Calculations on a substitutional In impurity at the Sn site (In_{Sn}) in SnGa5Sr3Ba2 (space group P-6m2) (1 out of 4) with r²SCAN (remark: doubtful) yield an electronic density of states near the Fermi level (within about 0.4 eV) of 0.354 states/eV per atom.
Calculations on a substitutional P impurity at the S site (P_{S}) in CoTeS2 (space group R-3m) (x_P = 12.5%) with HSE yield an electronic density of states near the Fermi level (within about 0.4 eV) of 0.236 states/eV per atom.
With GGA-PBEsol, we obtain for a neutral vacant Sr site (Va_{Sr}) in InPdSr (space group P31m) (27-atom host supercell) an electronic density of states near the Fermi level (within about 0.4 eV) of 0.535 states/eV per atom.
With GGA-PBEsol, we obtain for SnGe11 (space group P1) an electronic density of states near the Fermi level (within about 0.4 eV) of 0.053 states/eV per atom.
Calculations on a substitutional Sb impurity at the Nb site (Sb_{Nb}) (next to 3 C) in Al2Nb4CN (space group P-3m1) (x_Sb = 6.25%) with GGA-PBEsol yield an electronic density of states near the Fermi level (within about 0.4 eV) of 0.458 states/eV per atom.
Calculations on AlMoTiC (space group P6_3mc) with LAK yield an electronic density of states near the Fermi level (within about 0.4 eV) of 0.406 states/eV per atom.
With optB88-vdW, we obtain for GaAuNi2 (space group P4/mmm) an electronic density of states near the Fermi level (within about 0.4 eV) of 0.664 states/eV per atom.
Calculations on W2B (space group I4/mcm) with GGA-PBEsol yield an electronic density of states near the Fermi level (within about 0.4 eV) of 0.542 states/eV per atom.